According to DFT-r2SCAN, MgScAlO₄ [R3m] has an E_f of -3.4 eV per atom. At the DFT-r2SCAN level, Hf₂ZrGaN (011) [Cmcm] shows a surface energy γ of 2.1 J/m². At the DFT-r2SCAN level, CsLaSe2 [R-3m] shows an atomic volume of 36 Å³ per atom. At the DFT-r2SCAN level, Nb₃N₂ [Immm] shows a magnetic moment of 0.0 μB/atom. At the DFT-r2SCAN level, Mn₃PaO₆ [P1] (remark: the magnetic order is undecided) shows a max. atomic moment of 4.14 μ_B and a Js of 0.57 T. According to r2SCAN with the coupling to phonons, Ca₂Pd₄As₃ [I-4m2] has a r2SCAN electronic specific heat coefficient γ, including any spin-orbit correction of 11.67 mJ/(mol K²). At the DFT-r2SCAN level, LaCdAsO [P4/nmm] shows an E_f of -2.0 eV per atom. At the DFT-r2SCAN level, Sb₂Se₂S [R-3m] shows a magnetic moment of 0.0 μB/atom. According to DFT-HSE06, Mg2C [Fm-3m] (temperature: 300) has a lattice contribution to the thermal conductivity at 300 K, maximum over all directions (Boltzmann transport, HSE06) of 31.49 W/mK, an isotopically pure mean κL at 300 K (HSE06, BTE) of 33.43 W/mK, a HSE06-BTE ratio of four-phonon to total scattering for heat-conducting modes at T = 300 K of 8.2 %, a HSE06 BTE mean free path Λ50 at 50% thermal conductivity accumulation at 300 K of 22.8 nm, a 300 K lattice thermal conductivity (LTC) along a from the Peierls–Boltzmann equation using HSE06 of 31.49 W/mK and a lattice thermal conductivity κb at 300 K from HSE06 BTE calculations of 31.49 W/mK. At the DFT-r2SCAN level, edgarbaileyite (Hg₆Si₂O₇) shows a shear modulus of elasticity of 24 GPa and a modulus of elasticity in tension of 65 GPa. According to Slack's formula on r2SCAN's elastic constants, LiMgBN₂ [I-4m2] has a lattice thermal conductivity estimated with the Slack equation at 300 K of 3.04 W/mK. At the r2SCAN+rVV10 level, SnS₂O₆F₂ [P2₁/c] shows a density of 3.38 g/cm3, an energy above the lowest-energy combination of other phases of 47 meV atom⁻¹ and an atomization energy per atom of 4.20 eV per atom. According to DFT-r2SCAN, Bi₂Ge₃Te₆ [R3m] (remark: only rough, in a semimetal) has a second-largest principal plasma energy ħω_p as a fraction of the largest of 1. At the DFT-r2SCAN level, LiAg₃O₄ [P-1] (temperature: 300) (remark: without scattering by electrons; metallic, and in good metals electrons carry most of the heat; the lattice part leaves out scattering by electrons, so may be too high) shows a maximum directional lattice thermal conductivity at 300 K from the Boltzmann transport equation with r2SCAN of 7.44 W/mK, a mean κ_lat at 300 K with no phonon–isotope scattering (r2SCAN phonon BTE) of 6.25 W/mK, an a-axis lattice thermal conductivity at 300 K (r2SCAN, phonon BTE) of 5.12 W/mK, a r2SCAN lattice thermal conductivity κL in the b direction at 300 K from the phonon Boltzmann equation of 6.74 W/mK and a lattice thermal conductivity along [001] at 300 K obtained by solving the BTE with r2SCAN force constants of 6.92 W/mK. According to DFT-r2SCAN, the (001) surface of Ca2LaRh [Cmcm] has a work function of 2.6 eV. According to Ziman's formula (on r2SCAN's electron-phonon coupling, with PBEsol's spin-orbit correction), Th₃C₂Br [P6₃/mmc] has a r2SCAN phonon-limited temperature coefficient of resistivity α at 300 K with any correction for spin-orbit coupling of 0.382 % per K.